compound; system; method; remark; reaction barrier measured from the adsorbed initial state [eV]; ΔETS vs. isolated reactants [eV]; backward barrier from the surface-bound products [eV]
single-silanol-terminated (101) surface of α-cristobalite SiO₂ with a hydroxyl density of 4.9 nm⁻²; "etch step (*O)3SiF + HF(g) + H2O(g) → (*O)2SiF2 + *OH + H2O(g) (HF breaking the Si-O back bond, with H2O as the proton's relay; biaxially strained by -4%), periodic slab with a lateral area of 1.50 nm²"; HSE06-D3(BJ)//r2SCAN+rVV10 with a CCSD(T) cluster correction; r2SCAN+rVV10 missed its lab check on barriers; 1.58; 0.48; 0.49